Calculations on a neutral gallium monovacancy (VGa) in Ga2GeTe (I-42d, tetragonal) (under gallium-rich conditions) with r²SCAN+rVV10 yield a formation energy of 2.1 eV. Calculations on a neutral selenium monovacancy (VSe) in Al2Te2Se (Cc, monoclinic) (under selenium-rich conditions) with r²SCAN+rVV10 yield a formation energy of 2.5 eV. Calculations on a neutral oxygen monovacancy (VO) in scheelite-type YAsO4 (under oxygen-rich conditions) with HSE06 yield a formation energy of 3.0 eV. With r2SCAN, we obtain for a neutral oxygen monovacancy (VO) in PbNi2InO6 (R3, rhombohedral) (under oxygen-rich conditions) a formation energy of 2.0 eV. With r²SCAN+rVV10, we obtain for a neutral Ga vacancy in AgMgGaSe3 (Cm) (Ga-rich) a formation energy of 3.5 eV. Calculations on a neutral molybdenum monovacancy (VMo) in A15 Mo3Ge (Pm-3n, cubic) (under molybdenum-rich conditions) with r2SCAN yield a formation energy of 1.9 eV. Calculations on a neutral Rh vacancy in AcRh3Sn2 (P6/mmm) (Rh-rich) with r2SCAN yield a formation energy of 1.6 eV. Calculations on a neutral lead monovacancy (VPb) in Pb4SnTe5 (R-3m, rhombohedral) (under lead-rich conditions) with r²SCAN+rVV10 yield a formation energy of 1.4 eV. With r²SCAN+rVV10, we obtain for a neutral tellurium monovacancy (VTe) in BiInTe (P21/m, monoclinic) (under tellurium-rich conditions) a formation energy of 2.1 eV. With r2SCAN, we obtain for a neutral oxygen monovacancy (VO) in Cu3(AsO4)2 (P-1, triclinic) (under oxygen-rich conditions) a formation energy of 2.0 eV. With r2SCAN, we obtain for a neutral aluminum monovacancy (VAl) in InAlO3 (P63/mmc, hexagonal) (under aluminum-rich conditions) a formation energy of 12.0 eV. Calculations on a neutral Ni vacancy in Cs2NiAs2 (Cmcm) (Ni-rich) with r2SCAN yield a formation energy of 0.8 eV. With r2SCAN, we obtain for a neutral O vacancy in PaSbO5 (C2/c) (O-rich) a formation energy of 3.7 eV. Calculations on a neutral thorium monovacancy (VTh) in Th2Pd2Sb (P4/mbm, tetragonal) (under thorium-rich conditions) with r2SCAN yield a formation energy of 2.5 eV. With HSE06, we obtain for a neutral tellurium monovacancy (VTe) in Cu3TaTeS3 (R3m, rhombohedral) (under tellurium-rich conditions) a formation energy of 3.4 eV. With r²SCAN+U, we obtain for a neutral oxygen monovacancy (VO) in YTiNbO6 (P21/c, monoclinic) (under oxygen-rich conditions) a formation energy of 5.9 eV.